With r2SCAN, we obtain for La6Ag5Ga (Immm) a density of states at the Fermi energy of 0.90 per eV per atom.

With r2SCAN, we obtain for monoclinic Ti$_3$AlN (C2/m) a density of states at the Fermi energy of 0.43 per eV per atom.

Calculations on cubic MnAl$_2$ (Fd$\bar{3}$m) with r2SCAN yield a density of states at the Fermi energy of 0.43 per eV per atom.

Calculations on kagome FeSn with r2SCAN yield a density of states at the Fermi energy of 0.45 per eV per atom.

Calculations on tetragonal LaMnPdSi$_2$ (I$\bar{4}$m2) with r2SCAN yield a density of states at the Fermi energy of 0.30 per eV per atom.

Calculations on tetragonal Ca$_2$Zn$_3$Ga$_4$Ge (P$\bar{4}$m2) with r2SCAN yield a density of states at the Fermi energy of 0.22 per eV per atom.

With r2SCAN, we obtain for triclinic Mo$_2$Pd$_4$Pt$_3$ (P$\bar{1}$) a density of states at the Fermi energy of 0.71 per eV per atom.

With r2SCAN, we obtain for tetragonal YRhInGa$_4$ (P4/mmm) a density of states at the Fermi energy of 0.25 per eV per atom.

Calculations on orthorhombic LaZrCo$_{10}$ (Pmmm) with r2SCAN yield a density of states at the Fermi energy of 0.71 per eV per atom.

Calculations on tetragonal Ba$_2$IrCuN (P4/mmm) with r2SCAN+rVV10 yield a density of states at the Fermi energy of 0.37 per eV per atom.

With r2SCAN, we obtain for orthorhombic Ni$_6$Zn$_5$Ge (Immm) a density of states at the Fermi energy of 0.38 per eV per atom.

Calculations on Zr5SnGe2 (I4/mcm) with r2SCAN yield a density of states at the Fermi energy of 0.88 per eV per atom.

With r2SCAN, we obtain for CeSi5 (Immm) a density of states at the Fermi energy of 0.53 per eV per atom.

With r2SCAN, we obtain for hexagonal Mg$_7$Al (P$\bar{6}$m2) a density of states at the Fermi energy of 0.37 per eV per atom.

Calculations on ScZr2N3 (P-3m1) with r2SCAN yield a density of states at the Fermi energy of 0.26 per eV per atom.

With r2SCAN, we obtain for tetragonal Nb$_4$Fe$_4$Si$_7$ (I4/mmm) a density of states at the Fermi energy of 0.50 per eV per atom.

With r2SCAN, we obtain for Ag7RhF12 (R-3) a density of states at the Fermi energy of 0.41 per eV per atom.

With r2SCAN, we obtain for Pd4Sn3Si (Pm) a density of states at the Fermi energy of 0.26 per eV per atom.

Calculations on hexagonal Sc$_3$CrAl$_3$Si$_2$ (P$\bar{6}$2m) with r2SCAN yield a density of states at the Fermi energy of 0.30 per eV per atom.

Calculations on tetragonal Ti$_5$PdPt$_2$ (P$\bar{4}$m2) with r2SCAN yield a density of states at the Fermi energy of 0.74 per eV per atom.

Calculations on orthorhombic NbPt$_5$ (Cmmm) with r2SCAN yield a density of states at the Fermi energy of 0.75 per eV per atom.

With r2SCAN, we obtain for Pd2AuTe3 (P-3m1, no. 164) a density of states at the Fermi energy of 0.37 per eV per atom.

With r2SCAN, we obtain for tetragonal Sr$_4$Mg$_3$ (I4/mmm) a density of states at the Fermi energy of 0.90 per eV per atom.

With r2SCAN, we obtain for monoclinic Ba$_3$PtGa$_2$ (C2/c) a density of states at the Fermi energy of 0.44 per eV per atom.

Calculations on RbK6NaO (P1, no. 1) with r2SCAN yield a density of states at the Fermi energy of 0.54 per eV per atom.

With r2SCAN, we obtain for Pd5Ag5Au2 (C2/m) a density of states at the Fermi energy of 0.31 per eV per atom.

Calculations on tetragonal Li$_2$AgIn$_8$ (P4/mmm) with r2SCAN yield a density of states at the Fermi energy of 0.39 per eV per atom.

Calculations on Ti2Rh5Ge (Pbam) with r2SCAN yield a density of states at the Fermi energy of 0.42 per eV per atom.

Calculations on orthorhombic Y$_3$Pd$_4$Sn$_4$ (Immm) with r2SCAN yield a density of states at the Fermi energy of 0.43 per eV per atom.

Calculations on tetragonal La$_2$MgAg$_4$Zn$_3$ (P$\bar{4}$m2) with r2SCAN yield a density of states at the Fermi energy of 0.69 per eV per atom.

Calculations on orthorhombic NiAsS (Pmn2$_1$) with r2SCAN yield a density of states at the Fermi energy of 0.46 per eV per atom.

With r2SCAN, we obtain for Y7S (Cmcm) a density of states at the Fermi energy of 0.64 per eV per atom.